formula; case; theory; average C-Mo bond length to the surface [Å]; average O-Mo bond length to the surface [Å]; mean Q_Bader of a molecule's largest adsorbed fragment [e]; Δμ per cell vs. the uninhibited surface (positive for positive end outward) [e Å]
bare Mo(110); inhibitor layer of acetone (bound by acetone → C3H5O* + ½ H2), 1.54 nm² cell, 0.7 molecules per nm²; r2SCAN+rVV10; 2.44; 2.15; -1.06; 0.31